Task: estimate the r2SCAN+rVV10 result for a neutral copper-on-germanium antisite defect in Cu5Ge [Cmmm, #65] (36-atom cell).
Answer: density of states within about 0.4 eV of the Fermi level 0.307 states/eV per atom

Q: What does hybrid DFT (HSE06) give for manganese on the bismuth site (site 2 of 2) in Ba8Bi5Te [I-4, #82] (1 in 10)?
A: The density of states within about 0.4 eV of the Fermi level is 0.076 states/eV per atom, the spin polarisation near the Fermi level is 57.21 %, the net spin moment of the cell is 6 μB and the largest spin moment on one atom is 5.287 μB.

Task: estimate the r2SCAN+D3(BJ) result for Ti3C2Si [P63/mmc, #194].
Answer: density of states within about 0.4 eV of the Fermi level 0.292 states/eV per atom

Q: What does BEEF-vdW give for zinc on the copper site in Sr3Au4Cu2 [C2/m, #12] (1 in 6)?
A: The density of states within about 0.4 eV of the Fermi level is 0.401 states/eV per atom.

Task: estimate the hybrid DFT (HSE06) result for Ti substituting for V (site 3 of 4) in V2Nb2C3Si [P3m1] (25% Ti).
Answer: density of states within about 0.4 eV of the Fermi level 0.364 states/eV per atom

Q: What does vdW-DF2 give for Au7Ag5 [C2/m, #12]?
A: The density of states within about 0.4 eV of the Fermi level is 0.263 states/eV per atom.

Q: What does r2SCAN+SOC give for a neutral Se vacancy (site 1 of 3) in La8As3Se5 [R-3m] (32-atom cell)?
A: The density of states within about 0.4 eV of the Fermi level is 0.502 states/eV per atom.

Task: estimate the DFT (r2SCAN) result for a neutral indium monovacancy (3-fold site) in BaPtIn5 [P4/mmm, #123] (28-atom cell).
Answer: density of states within about 0.4 eV of the Fermi level 0.402 states/eV per atom

Q: What does rev-vdW-DF2 give for Ca2Ga2Al5 [P4/mmm, #123]?
A: The density of states within about 0.4 eV of the Fermi level is 0.336 states/eV per atom.

Q: What does hybrid DFT (HSE06) give for Ca2ZnGa3Al4 [P-4m2, #115] (remark: doubtful)?
A: The density of states within about 0.4 eV of the Fermi level is 0.188 states/eV per atom.

Q: What does hybrid DFT (HSE06) give for a neutral aluminum monovacancy in La3FeAl3Si2 [P31m, #157] (27-atom cell)?
A: The density of states within about 0.4 eV of the Fermi level is 0.297 states/eV per atom, the spin polarisation near the Fermi level is 11.88 %, the net spin moment of the cell is 6.992 μB and the largest spin moment on one atom is 2.977 μB.

Task: estimate the hybrid DFT (HSE06) result for neutral interstitial indium in La2Rh4InSn3 [P-4m2, #115] (30-atom cell).
Answer: density of states within about 0.4 eV of the Fermi level 0.432 states/eV per atom